1. IrNiW2 (Pmmm, no. 47): WC calculated VBM–CBM gap 0.00 eV